Computed values

Task: estimate the rev-vdW-DF2 result for Mo2WPt6Cu2Ni (Amm2) (remark: doubtful: it includes the strain energy of another functional's geometry).
Answer: formation energy referenced to the Cmmm phases of Mo2WPt6Cu3 and Mo2WPt6Ni3 7.350 meV atom⁻¹